Task: estimate the r²SCAN result for ZnAgCuSiS₄ in I4̄, no. 82.
Answer: lowest optical phonon at the zone centre (negative if imaginary) 61.63 cm⁻¹

Q: What does PET-OMat-S (machine-learned potential) give for Os₂N in P6₃/mmc, no. 194?
A: The lowest optical phonon at the zone centre (negative if imaginary) is -34.87 cm⁻¹.

Q: What does GGA-PBEsol give for Sn2GeSi in C2?
A: The lowest optical phonon at the zone centre (negative if imaginary) is 50.34 cm⁻¹.

Task: estimate the HSE result for Zn₃Cd₃SeTe₅ in P3m1, no. 156 (uniaxial [0001] strain of +2%).
Answer: lowest optical phonon at the zone centre (negative if imaginary) 21.92 cm⁻¹